Simulation summary

According to ωB97M-V//ωB97X-D3(BJ), gaseous Co(SiCl3) (name: (trichlorosilyl)cobalt) (remark: a ground state's spin is unsure) has a Co 4s component of the MO hosting the attached electron after geometry relaxation of the anion of 55 %, a Si 3s component of the MO hosting the attached electron after geometry relaxation of the anion of 15 %, a Cl 3p component of the MO hosting the attached electron after geometry relaxation of the anion of 5 %, a portion of the geometry-optimised anion's extra-electron orbital falling outside the shells occupied in the free atoms of 20 % and an rms radius of the added electron's orbital at the anion equilibrium geometry of 2.4 Å.